First-principles data

We ran HSE06 hybrid DFT on the (100) surface of TbAgTe2 in P-421m (13.9 Å film) (remark: not the ground state) and found that its net magnetic moment μ is 1.50 μ_B/atom.
When Ca2MnO3 in Immm, orthorhombic is calculated with DFT-LDA, the net magnetic moment μ is 0.83 μ_B/atom.